Computed values

Compound  System  Method  Remark  Result
a-Si3N4 with 4.3 NH2/nm² and 4.3 NH/nm²  reaction N-H* + Hf(NMe2)4 → N-Hf(NMe2)3* + HNMe2 (Hf(NMe2)4 = tetrakis(dimethylamido)hafnium) at a full inhibitor layer of benzoic acid (bound by PhCOOH + NH2* → C7H5O2* + NH3; 4.3 per nm²), 1.16 nm² cell  r²SCAN+rVV10  not checked against measurements; from a constrained structure, not a true saddle; its edge-sharing tetrahedra may be unusually reactive; one patch of a glass that a learned potential made; the slab has a lower form  ΔE‡ relative to the separated reactants 7.22 eV; E_a from the adsorbed state 7.98 eV; ΔE‡ shift of the TS level by the inhibitor (inhibited − uninhibited, best site on each) 8.13 eV
disordered RuO2 layer on Ru(0001), with 3.8 OH per nm² (a model of ruthenium's native oxide)  bis(ethylcyclopentadienyl)ruthenium adsorbed on a full inhibitor layer of acetylacetone (enol) (bound by Hacac + OH* → C5H7O2* + H2O; 2.5 per nm²), 1.57 nm² cell, gas at 10 Pa  transition-state theory on rev-vdW-DF2//r²SCAN+rVV10  not checked against measurements; its electronic state is in doubt; one patch of a glass that a learned potential made; with estimated vibrations  log10 of the fractional coverage of physisorbed or chemisorbed intact molecules in equilibrium with the gas at 250 °C, not counting reactions -4.2
clean (0001) surface of ruthenium  reaction Co(CO)3(NO) → Co(CO)3* + NO*, 1.01 nm² cell  r²SCAN+rVV10  the saddle may be that of another motion  Co–N separation at the saddle point for the bond that breaks 2.82 Å; minimum possible magnitude of the transition state's imaginary frequency 77 cm^-1
clean (111) surface of copper  (benzene)(1,3-cyclohexadiene)ruthenium adsorbed on a full inhibitor layer of aniline (bound by aniline → C6H6N* + ½ H2; 5.4 per nm²), less one molecule per cell,, 1.48 nm² cell  transition-state theory on rev-vdW-DF2//r²SCAN+rVV10  not checked against measurements; with estimated vibrations  150 °C rate constant for desorption as the intact molecule, as log10(k/s⁻¹) 12.2
NH2- and H-passivated Si(100)-(2×1) with one of each on every dimer and the NH2 groups lined up on a single side of the row  bis(cyclopentadienyl)ruthenium adsorbed, 1.18 nm² cell  transition-state theory on optB88-vdW//r²SCAN+rVV10  not checked against measurements  Arrhenius E_a for molecular desorption at 250 °C 0.66 eV; 150 °C rate constant for desorption as the intact molecule, as log10(k/s⁻¹) 8.6; 250 °C rate constant for desorption as the intact molecule, as log10(k/s⁻¹) 10.1; 350 °C rate constant for desorption as the intact molecule, as log10(k/s⁻¹) 11.1; 450 °C rate constant for desorption as the intact molecule, as log10(k/s⁻¹) 11.8
W(110)-(2×1)-O (0.5 ML, threefold hollow sites)  bis(ethylcyclopentadienyl)ruthenium adsorbed on a full inhibitor layer of (dimethylamino)trimethylsilane (bound by SiMe3(NMe2) → SiC3H9* + C2H6N*; 1.2 per nm²), 1.70 nm² cell  transition-state theory on r²SCAN+rVV10  not checked against measurements; with estimated vibrations  Arrhenius E_a for molecular desorption at 250 °C 0.98 eV; log10(A_des / s⁻¹) for molecular desorption at 250 °C 18.2; 150 °C rate constant for desorption as the intact molecule, as log10(k/s⁻¹) 6.6; 250 °C rate constant for desorption as the intact molecule, as log10(k/s⁻¹) 8.8; 350 °C rate constant for desorption as the intact molecule, as log10(k/s⁻¹) 10.3
α-cristobalite SiO2(101) surface with a single-silanol density of 4.9 nm⁻²  bis(ethylbenzene)molybdenum adsorbed, 1.63 nm² cell  optB88-vdW//r²SCAN+rVV10  not checked against measurements  non-dissociative adsorption energy (negative if bound) -1.21 eV
amorphous Al2O3 with 7.2 OH/nm²  reaction [C5H7O2]* + MoCl5 → Cl* + [C5H7O2]MoCl4* at a full inhibitor layer of acetylacetone (enol) (bound by Hacac + OH* → C5H7O2* + H2O; 3.6 per nm²), less one molecule per cell,, 1.11 nm² cell, gas at 10 Pa  transition-state theory on r²SCAN+rVV10  not checked against measurements; an unconfirmed saddle; one patch of a glass that a learned potential made; the slab has a lower form; with estimated vibrations  log10 of the prefactor of the reaction from the adsorbed state in s⁻¹ at 400 °C 12.0; log10(k/s⁻¹) from the adsorbed state at 400 °C 0.6
amorphous HfO2 with 6.7 OH per nm²  H2O adsorbed on a full inhibitor layer of HCOOH (bound by HCOOH + OH* → CHO2* + H2O; 6.7 per nm²), 1.19 nm² cell, gas at 10 Pa  transition-state theory on ωB97M-V//r²SCAN+rVV10  r2SCAN+rVV10 missed its lab check on layers' densities and losses; one patch of a glass that a learned potential made  log10 of the fractional coverage of physisorbed or chemisorbed intact molecules in equilibrium with the gas at 250 °C, not counting reactions -6.0
bare TiN(100) slab  reaction 2 PC6H6O3* → PC6H6O2* + PC6H5O3* + HO* at a full inhibitor layer of phenylphosphonic acid (bound by PhPO3H2 → PC6H6O3* + ½ H2; 4.5 per nm²), 1.78 nm² cell  optB88-vdW//r²SCAN+rVV10  r2SCAN+rVV10 missed its lab check on layers' densities and losses; a higher saddle may lie on the way; other bonds change too  energy barrier 1.64 eV
clean (0001) surface of cobalt  reaction Mo(NtBu)2(NMe2)2 → Mo(NtBu)(NMe2)2* + NtBu* (Mo(NtBu)2(NMe2)2 = bis(tert-butylimido)bis(dimethylamido)molybdenum), 1.47 nm² cell  rev-vdW-DF2//r²SCAN+rVV10  r2SCAN+rVV10 missed its lab check on barriers; a higher saddle may lie on the way  E_a from the adsorbed state 0.11 eV; ΔE‡ relative to the separated reactants -2.08 eV
Cu2O(100) with 5.6 bridging OH per nm² (a model of copper's native oxide), carrying the product of Mo(cht)(CO)3 → Mo(cht)(CO)2* + CO  H2 adsorbed, 1.43 nm² cell, gas at 10 Pa  transition-state theory on HSE06-D3(BJ)//r²SCAN+rVV10  not checked against measurements; the reference surface relaxed to a lower form  log10 of the fractional coverage of physisorbed or chemisorbed intact molecules in equilibrium with the gas at 250 °C, not counting reactions -7.1